DFT results

According to PBEsol ΔSCF on r2SCAN+rVV10 geometries, a Si atom (bonded to 3 C and N) of intact adsorbed trimethyl(pyrrolidino)silane on dehydrated amorphous SiO2 with strained, exposed Si sites and 1.4 free OH/nm² (adsorption density 0.69 nm⁻²) (remark: not checked against measurements; one small patch, and a learned potential made the glass; the surface is metastable, as it has a lower form) has a core-level Si 2p3/2 binding-energy shift (relative to Si bonded to N and 3 C in gaseous SiMe3(NC4H8)) of 1.47 eV.